DFT results

DFT (r2SCAN) run on ferroelectric lithium metatantalate, W interstitial (W_{i}) (remark: the guest may have taken a host atom's site) finished: QTAIM charge of the W atom with the defect in the +6 charge state = 3.17 e, QTAIM charge of the W atom with the defect in the +5 charge state = 2.83 e, QTAIM charge of the W atom with the defect in the +4 charge state = 2.47 e, QTAIM charge of the W atom with the defect in the +3 charge state = 2.11 e, QTAIM charge of the W atom with the defect in the +2 charge state = 1.88 e
HSE06 ΔSCF on r2SCAN geometries run on amorphous InGaZnO4 of low density (5.24 g/cm³), O atom (neighbours Zn at 2.04 Å (which has 4 O), In at 2.08 Å (5 O), In at 2.14 Å (5 O), In at 2.16 Å (6 O)), defect-free, quenched sample 4 (remark: not checked against measurements; a learned potential made the glass) finished: O 1s binding energy relative to the average for oxygen in the defect-free film = -0.33 eV